Compound, Space group, Case, Theory, Remark, Result
zinc oxide, -, "Sc(Zn) center, in the q = +1 charge state", DFT-r2SCAN, -, on-site spring constant k_min of scandium in the most compliant direction 18.0 eV/Å²; on-site force constant of Sc along the intermediate principal axis 21.4 eV/Å²; largest eigenvalue of the on-site force-constant matrix of Sc 21.4 eV/Å²
MgO, Fm-3m, "Sc on Mg's site, charge +1", DFT-HSE06, -, diagonal element of the isotropic on-site force-constant matrix of Sc 20.9 eV/Å²
ZnInGaO4, R3m, "Sc on Zn's site, ordered model, charge +1", DFT-PBEsol, -, on-site spring constant k_min of scandium in the most compliant direction 18.3 eV/Å²; on-site force constant of Sc along the intermediate principal axis 19.1 eV/Å²; largest eigenvalue of the on-site force-constant matrix of Sc 19.2 eV/Å²
bixbyite indium oxide, Ia-3, "Sc(In) center, In position of site symmetry C2, charge state 0", DFT-HSE06, -, on-site spring constant k_min of scandium in the most compliant direction 13.2 eV/Å²; on-site force constant of Sc along the intermediate principal axis 15.4 eV/Å²; largest eigenvalue of the on-site force-constant matrix of Sc 16.1 eV/Å²
3C-silicon carbide, -, "Sc(C) center, q = +3, Sc displaced from the lattice site on relaxation, similar to a vacancy–interstitial complex", DFT-r2SCAN, "rough, as an atom is too loosely held to be harmonic", on-site spring constant k_min of scandium in the most compliant direction 6.9 eV/Å²; on-site force constant of Sc along the intermediate principal axis 14.1 eV/Å²; largest eigenvalue of the on-site force-constant matrix of Sc 29.9 eV/Å²
aluminum nitride, -, "Sc(Al) center, uncharged", DFT-r2SCAN, -, on-site spring constant k_min of scandium in the most compliant direction 18.8 eV/Å²; on-site force constant of Sc along the intermediate principal axis 24.4 eV/Å²; largest eigenvalue of the on-site force-constant matrix of Sc 24.4 eV/Å²
silicon, -, "Sc(Si) center, in the q = -1 charge state", DFT-r2SCAN, its structure depends on the supercell's size, on-site spring constant k_min of scandium in the most compliant direction 9.5 eV/Å²; on-site force constant of Sc along the intermediate principal axis 10.2 eV/Å²; largest eigenvalue of the on-site force-constant matrix of Sc 10.2 eV/Å²